Computed values

When Ba2BiIrO6 (R-3) is calculated with r2SCAN+rVV10, the magnetization M is 0.00 Bohr magnetons per atom.
We ran evGW0 on YAl3N4 (Cm) and found that its calculated electronic band gap is 4.24 eV.
When silicon monotelluride (R3m) is calculated with r2SCAN+rVV10, the elastic shear modulus is 39 GPa and the E is 91 GPa.
We ran HSE on geikielite (magnesium titanium trioxide) and found that its smallest vertical energy difference, up to 5 eV, between the electron band and the next band near the conduction band edge in HSE06 is 0.02 eV.
When the Nb15OsB16(001) surface (Cmm2) is calculated with r²SCAN, the E_surf is 3.23 J/m².
We ran r2SCAN+rVV10 on La6Ir2O (P21/c) and found that its elastic shear modulus is 20 GPa and its E is 54 GPa.
We ran r²SCAN on the (0001) surface of TlScS2 (P63/mmc) and found that its E_surf is 0.17 J/m².
We ran r²SCAN on cadmium hafnate (Pnma) (metal: Li, role: cathode) and found that its mean discharge potential against lithium with a lower cut-off of 1.5 V is 2.07 V, its gravimetric Li capacity (1.5 V lower cut-off) is 158 mAh/g and its ΔV/V_0 after Li uptake to a lower cutoff of 1.5 V is 31 %.